Hg1 S3 Te1 Zn3 (No. 156), Se<sub>S</sub> defect (next to 3 Hg and 1 Zn), 1 in every 12 substituted | DFT-HSE06 | calculated largest energy gap near the Fermi level 0.773 eV | calculated energy separation between the highest filled and lowest empty states 0.773 eV
Mg2YAg (F-43m) | DFT-PBEsol | electronic density of states near the Fermi level (within about 0.2 eV) 0.598 states/eV per atom | mean Fermi velocity ⟨v<sub>F</sub>⟩ 4.122 10⁵ m/s | G<sub>H</sub> 25.49 GPa | Young's modulus (Voigt–Reuss–Hill average) 66.44 GPa | stiffness matrix element C11 74.02 GPa | stiffness matrix element C12 47.53 GPa
SnSb4Te7 (P-3m1), Pb substituting for Sb (site 1 of 2), 1 in 12 | optB86b-vdW | calculated energy separation between the highest filled and lowest empty states 0.000 eV
intermetallic Ni<sub>3</sub>InSn<sub>5</sub> (No. 191) | SOGGA11 | electronic density of states near the Fermi level (within about 0.4 eV) 0.590 states/eV per atom
Ag1 In2 P1 Se2 (100) (No. 119), 6.3 Å thin film | DFT-r2SCAN | work function 4.62 eV
WAlGe (tungsten aluminum germanide) (No. 107) | LDA (VWN) (remark: doubtful: it includes the strain energy of another functional's geometry) | WGe<sub>2</sub>–WAl<sub>2</sub> mixing energy (I4/mmm endmembers as reference) -97.69 meV per atom
intermetallic Pt<sub>2</sub>SnBi (No. 187), N<sub>i</sub> (q = 0) defect, 32-atom supercell, referenced to the pure elements | DFT-r2SCAN | E<sub>form</sub> 3.11 eV
O9 Te4 (No. 148), Zr<sub>Te</sub> defect (6-fold site), 1 in every 8 substituted | DD-r2SCANH | calculated largest energy gap near the Fermi level 2.963 eV | calculated energy separation between the highest filled and lowest empty states 0.000 eV | total spin moment m<sub>s</sub> of the cell 1.998 Bohr magnetons | largest on-site spin moment 0.154 Bohr magnetons
Ba6PN2 (C2/m), (010) surface, 4.1 Å film | DFT-HSE06 (remark: doubtful: it includes the strain energy of another functional's geometry) | surface energy per unit area 0.20 J m⁻²
Y2Ir4CuP3 (P-4m2), Te substituting for P (4-fold site), 1 in 12 | DFT-r2SCAN (remark: doubtful: the average over energy may be far from the value at the Fermi level itself, and can even change the other way) | electronic density of states near the Fermi level (within about 0.4 eV) 0.332 states/eV per atom
Ba<sub>3</sub>NbFe<sub>2</sub>O<sub>9</sub> (barium niobium iron oxide) (No. 164), Mn<sub>Fe</sub> defect, 1 in every 4 substituted | HSE03 | total spin moment m<sub>s</sub> of the cell 17 Bohr magnetons | largest on-site spin moment 4.127 Bohr magnetons
K4AgCl5 (I4) | DFT-r2SCAN | V/N 29.0 Å^3/atom